Computed values

PBE predicts that CoPtNi [Imm2] has a lattice constant a of 2.651 Å, a lattice constant b of 3.638 Å, a lattice constant c of 7.864 Å, a density of 13.69 g/cm³, a mean distance to the nearest neighbour of 2.571 Å and a shortest distance between two atoms of 2.568 Å. HSEsol predicts that the (101) surface plane of InTe [I4/mcm] (10.8 Å film) has an ionization potential of 4.35 eV.